orthorhombic ordered Ge0.25Si0.75O2 [Cmmm], under biaxial strain of -0.8% in the (001) plane
functional: LDA
theoretical band gap: 3.9 eV

trigonal ordered Sn0.75Si1.25GeC [P3m1], pressurized to 7.5 GPa
functional: LDA
theoretical band gap: 0.0 eV

cubic F6KNa2Tl [Fm-3m]
functional: HSE06@PBE
theoretical band gap: 5.3 eV

cubic AgAlCuPd [F-43m], lattice fixed to that of AgCuPdSn
functional: WC
theoretical band gap: 0.0 eV

monoclinic ordered In0.75Al0.25Sb0.75As0.25 [Pm]
functional: PBE
theoretical band gap: 0.0 eV

trigonal yttrium(III) oxide [P-3m1], lattice fixed to that of Gd2O3
functional: PBE
theoretical band gap: 4.0 eV
observed: unstrained Y2O3 (Ia-3): band gap 5.6 eV (approximate value)

orthorhombic ordered In0.75Al0.25P0.75Sb0.25 [Pmm2]
functional: r²SCAN+rVV10
theoretical band gap: 0.9 eV

orthorhombic BaBi2 [Cmcm]
functional: WC
theoretical band gap: 0.0 eV